Simulation summary

r²SCAN ΔSCF on r²SCAN+rVV10 geometries gives a surface Al atom (bonded to 3 N, and to N of the adsorbate; level with the adsorbate-free surface's top heavy atom; Al-N 1.80 to 1.89 Å, Al-adsorbate N 2.00 Å; one of 3 alike) beside reacted Ta(NMe2)5 (split into C8H24N4Ta (on Al and N) and C2H6N (on Al)) on bare AlN (10-10) substrate (adsorbed at an areal density of 0.59/nm²) (remark: its lab check passed, but had no case like this; its calibration, in a metal, may not carry over; other products may be lower) a core-level Al 2p3/2 binding energy (from the vacuum level of the adsorbate-free surface, calibrated to one measured line) of 77.69 eV.